Crystal; Symmetry; experiment; Functional; Result
SrLaCu2O6; Fm-3m; -; DFT (r2SCAN); enthalpy of formation -1.9 eV per atom
rock-salt zirconium nitride; -; formation enthalpy -87 kcal/mol (298 K); DFT (r2SCAN); enthalpy of formation -1.9 eV per atom
CaLa2GeBr4; P-3m1; -; hybrid DFT (HSE06); calculated E_gap 0.7 eV
LiMnAs; P4/nmm; density 4.02 g/cm³ (LiMnP type, measured density); DFT (r2SCAN); "ρ 4.35 g cm⁻³; cohesive energy 3.27 eV per atom"
Ti3B4Sb; P-6m2; -; DFT (r2SCAN); "formation energy ΔE_cp relative to the most competing phases 104 meV per atom; DOS at E_F 0.30 per eV per atom"
KNaCa2(BO3)2; P-6; -; DFT (r2SCAN); static k value 9
MgPt; P4/mmm; -; DFT (PBEsol); "ω_log 13.0 meV; electron–phonon coupling constant times mean square phonon energy 48 meV²"
CsSbAsF7; P1; -; DFT (r2SCAN); mean atomic volume 19 Å³ per atom